DFT results

monoclinic sodium mercury cadmium fluoride (NaHgCdF6) (Pc, #7)
functional: r²SCAN
⟨V_Bader⟩(Na): 8.1 Å³
⟨V_Bader⟩(Hg): 15.8 Å³
⟨V_Bader⟩(Cd): 14.0 Å³
⟨V_Bader⟩(F): 13.9 Å³

Ba3GdLuS6 (R-3c)
functional: r2SCAN+rVV10
⟨V_Bader⟩(Ba): 26.7 Å³
⟨V_Bader⟩(Gd): 17.9 Å³
⟨V_Bader⟩(Lu): 13.1 Å³
⟨V_Bader⟩(S): 31.3 Å³

rhombohedral Ge1 N1 Sc2 (R-3m, #166)
functional: r²SCAN
⟨V_Bader⟩(Sc): 10.2 Å³
⟨V_Bader⟩(Ge): 26.1 Å³
⟨V_Bader⟩(N): 14.7 Å³

YbBO2(OH) (P21/c)
functional: r²SCAN
⟨V_Bader⟩(Yb): 15.2 Å³
⟨V_Bader⟩(H): 1.3 Å³
⟨V_Bader⟩(B): 1.6 Å³
⟨V_Bader⟩(O): 15.4 Å³

tetragonal Al2 Co1 Ni1 Rh2 Ti2 (P-4m2, #115)
functional: r²SCAN
⟨V_Bader⟩(Ti): 9.2 Å³
⟨V_Bader⟩(Co): 15.3 Å³
⟨V_Bader⟩(Ni): 15.3 Å³
⟨V_Bader⟩(Rh): 22.3 Å³
⟨V_Bader⟩(Al): 6.6 Å³

tetragonal intermetallic TaIr3In2 (P4/mmm, #123)
functional: r²SCAN
⟨V_Bader⟩(Ta): 12.3 Å³
⟨V_Bader⟩(Ir): 19.5 Å³
⟨V_Bader⟩(In): 14.1 Å³

monoclinic strontium bismuth fluoride (SrBiF7) (P21/m, #11)
functional: r²SCAN
⟨V_Bader⟩(Sr): 16.4 Å³
⟨V_Bader⟩(Bi): 11.3 Å³
⟨V_Bader⟩(F): 13.7 Å³

cubic intermetallic Ti2FeCu (Fm-3m, #225)
functional: r²SCAN
⟨V_Bader⟩(Ti): 10.6 Å³
⟨V_Bader⟩(Fe): 18.0 Å³
⟨V_Bader⟩(Cu): 16.5 Å³

triclinic calcium aluminum nitride (Ca3Al3N5) (P-1, #2)
functional: r²SCAN
⟨V_Bader⟩(Ca): 12.7 Å³
⟨V_Bader⟩(Al): 3.8 Å³
⟨V_Bader⟩(N): 19.1 Å³

triclinic hafnium molybdenum oxide (Hf2MoO6) (P-1, #2)
functional: r2SCAN+U
⟨V_Bader⟩(Hf): 9.8 Å³
⟨V_Bader⟩(Mo): 10.9 Å³
⟨V_Bader⟩(O): 11.7 Å³

Ni9S8 (C222)
functional: r²SCAN
⟨V_Bader⟩(Ni): 10.7 Å³
⟨V_Bader⟩(S): 17.7 Å³

monoclinic intermetallic Y2NiPtBi2 (Pm, #6)
functional: r²SCAN
⟨V_Bader⟩(Y): 16.1 Å³
⟨V_Bader⟩(Ni): 18.9 Å³
⟨V_Bader⟩(Pt): 27.5 Å³
⟨V_Bader⟩(Bi): 32.1 Å³

monoclinic intermetallic Sr4AuSn (C2/c, #15)
functional: r²SCAN
⟨V_Bader⟩(Sr): 28.1 Å³
⟨V_Bader⟩(Au): 54.7 Å³
⟨V_Bader⟩(Sn): 69.6 Å³

triclinic C14H17ClN2OS2 (P-1, #2)
functional: r2SCAN+rVV10
⟨V_Bader⟩(C): 8.9 Å³
⟨V_Bader⟩(H): 6.2 Å³
⟨V_Bader⟩(O): 17.6 Å³
⟨V_Bader⟩(N): 11.9 Å³
⟨V_Bader⟩(S): 27.6 Å³
⟨V_Bader⟩(Cl): 29.3 Å³

orthorhombic hafnium iridium nitride (Hf3IrN) (Cmcm, #63)
functional: r²SCAN
⟨V_Bader⟩(Hf): 14.0 Å³
⟨V_Bader⟩(Ir): 27.4 Å³
⟨V_Bader⟩(N): 12.1 Å³

CaRh4As3 (P4/mmm)
functional: r²SCAN
⟨V_Bader⟩(Ca): 13.2 Å³
⟨V_Bader⟩(Rh): 17.5 Å³
⟨V_Bader⟩(As): 17.3 Å³